First-principles data

formula	space group	case	method	remark	substitutional energy [eV]
Sn4S4Se3Te	Cm	point defect Bi_Sn (site 3 of 3), 1 of 8 replaced	DFT-LDA	-	0.9
hexagonal TaB2	-	point defect Te_B, 1 of 16 replaced	vdW-DF3-opt1	doubtful: it includes the strain energy of another functional's geometry	10.7
TiSnSe4	P-1	point defect In_Sn, 1 of 4 replaced	optB88-vdW	doubtful: it includes the strain energy of another functional's geometry	-0.1
In6AlAs6Sb	Cm	point defect Sn_As (site 2 of 6), 1 of 18 replaced	MACE-MPA-0 (machine-learned potential)	-	0.9
HfZrN2	P-6m2	Ta substituting for Zr, 1 in 9	HSE06 hybrid DFT	-	1.4
In4GaN5	R3m	O substituting for N (site 5 of 5), 1 in 15	MACE-MPA-0 (machine-learned potential)	-	-2.8
SrSnS3	R-3	point defect Sb_Sn, 1 of 6 replaced	HSE06 hybrid DFT	-	1.2
Ba2PN3	P-1	point defect Sr_Ba (11-fold site), 1 of 12 replaced	HSE06 hybrid DFT	-	-0.2